Simulation summary

Task: estimate the HSE06 on r²SCAN geometries result for an O atom (bonded to 1 Ga and 2 Zn; 2.80 Å from the defect) at an O vacancy holding two H (charge 0; as two H on metals; the missing O was bonded to 1 Ga and 3 Zn; nearest metals Ga at 1.8 Å, Zn at 2.0 Å, Zn at 2.7 Å, Zn at 2.8 Å and Zn at 3.1 Å) in amorphous Ga-Zn oxide (Ga:Zn = 1:5) (remark: such values missed their lab check; a learned potential made the glass).
Answer: quadrupole coupling C_Q of ¹⁷O 4.62 MHz

Q: What does HISS give for a V_O–H pair near the orthorhombic Hf0.5Zr0.5O2(100)/amorphous SiO2 heterointerface (1.8 Å into the orthorhombic Hf0.5Zr0.5O2 from interface 2) (remark: one site in one model; a metastable level in HSE06; the passivant doesn't stay bonded at the defect; its depth differs with its charge; the same calculation in HSE06 missed its lab check)?
A: The transition level above valence band of orthorhombic Hf0.5Zr0.5O2 (+3/+2) is 4.19 eV and the transition level above valence band of orthorhombic Hf0.5Zr0.5O2 (+2/+1) is 3.15 eV.

Q: What does r²SCAN give for GaSb (F-43m) with Te on 3.12% of the Sb sites (5.5×10²⁰ cm⁻³) (periodic array of neutral dopants, at the undoped r2SCAN+rVV10 lattice, no spin-orbit coupling) (remark: the same calculation in HSE06 missed its lab check)?
A: The calculated change in the band gap on doping (between the host-like band edges) is -0.004 eV.

Task: estimate the LAK on r²SCAN geometries result for an O atom (bonded to 1 In, 1 Ga and 1 Zn; 2.91 Å from the defect) at an O vacancy holding two H (charge +2; as one H on metal and a hydroxyl; the missing O was bonded to 2 Ga and 1 Zn; nearest metals Ga at 1.8 Å, Ga at 1.9 Å, Zn at 2.6 Å, Zn at 3.2 Å and Ga at 3.4 Å) in amorphous mixed oxide of indium, gallium and zinc in the atomic proportions 1:3:6 (remark: such values missed their lab check; a learned potential made the glass).
Answer: quadrupole coupling C_Q of ¹⁷O 4.66 MHz